DFT results

| Crystal | Case | Functional | Remark | Result |
|---|---|---|---|---|
| non-crystalline In–Ga–Zn oxide with [In]:[Ga]:[Zn] = 3:1:1 | Zn atom (bonded to 4 O; to 5 O without the defect; 3.97 Å from the defect) at an O vacancy holding two H (charge +2; as one H on metal and a hydroxyl; the missing O was bonded to 2 In and 1 Ga; nearest metals Ga at 1.7 Å, In at 2.3 Å, In at 2.9 Å, In at 3.3 Å and Zn at 3.4 Å) | LAK on r2SCAN geometries | such values missed their lab check; a learned potential made the glass; includes a lasting rearrangement of the glass | ⁶⁷Zn quadrupole coupling constant (C_Q) -22.1 MHz |
| non-crystalline In–Ga–Zn oxide with [In]:[Ga]:[Zn] = 2:1:2 | Zn atom (bonded to 4 O; 3.27 Å from the defect) at interstitial H (charge -1; as a hydroxyl; nearest metals Zn at 2.6 Å, In at 2.6 Å, In at 2.9 Å, In at 2.9 Å and In at 3.0 Å) | HSE06 on r2SCAN geometries | such values missed their lab check; a learned potential made the glass; it may ionize in a larger cell; metals trap two of the electrons, and in HSE06 such forms are almost never as stable as charge +1 | ⁶⁷Zn quadrupole coupling constant (C_Q) -22.8 MHz |
| non-crystalline In–Ga–Zn oxide with [In]:[Ga]:[Zn] = 1:1:2 | Zn atom (bonded to 4 O; 3.90 Å from the defect) at an O vacancy holding one H (charge -1; as H on metal; the missing O was bonded to 1 Ga and 2 Zn; nearest metals Zn at 1.6 Å, Ga at 1.7 Å, Zn at 2.1 Å, Zn at 3.2 Å and Ga at 3.3 Å) | r2SCAN | such values missed their lab check; a learned potential made the glass; it may ionize in a larger cell; metals trap two of the electrons, and in HSE06 such forms are almost never as stable as charge +1 | ⁶⁷Zn quadrupole coupling constant (C_Q) -30.4 MHz; ηQ 0.52 |
| Ga-Zn-O in the amorphous phase (Ga:Zn at. ratio 1:1) | Zn atom (with a share of the trapped electrons; neighbours O at 1.85 and 2.36 Å; nearest metal Ga at 2.39 Å; 1.89 Å from the defect) at an O vacancy (charge 0; the missing O was bonded to 2 Ga and 1 Zn; nearest metals Ga at 1.7 Å, Zn at 1.9 Å, Ga at 2.9 Å, Ga at 3.0 Å and Ga at 3.6 Å) | HSE06 on r2SCAN geometries | such values missed their lab check; a learned potential made the glass; includes a lasting rearrangement of the glass | ⁶⁷Zn quadrupole coupling constant (C_Q) -56.1 MHz; ηQ 0.33 |